## gaseous Ge(OEt)⁻, triplet, anion of: ethoxogermanium
B2GP-PLYP-D3(BJ)//ωB97X-D3(BJ) results
remark: the singlet is spin-contaminated, so the true gap is probably about twice this
S–T gap E_singlet − E_triplet (without ZPVE): 0.20 eV

## Ge (P63/mmc), extrinsic stacking fault on (0001), repeated every 56 Å
TASK on r2SCAN geometries results
remark: not checked against measurements
calculated reference band gap, defect-free bulk: 0.494 eV

## surface-bound CH2OH on silicon-terminated Mo5Si3(110)
RPBE//rev-vdW-DF2 results
remark: the same calculation in rev-vdW-DF2 missed its lab check
formation energy (gas-phase references: CH4, H2O, H2): 1.71 eV

## C_Te point defect in suspended monolayer 2H-MoTe2
r2SCAN+rVV10 results
remark: such values missed their lab check
(-1/0) thermodynamic transition level above the valence band edge: 0.96 eV
(-1/0) thermodynamic transition level below the conduction band edge: 0.22 eV
absolute (0/-1) transition level (vacuum level = 0): -4.12 eV
(-2/-1) thermodynamic transition level above the valence band edge: 1.61 eV
(-2/-1) thermodynamic transition level below the conduction band edge: -0.43 eV
absolute (-1/-2) transition level (vacuum level = 0): -3.47 eV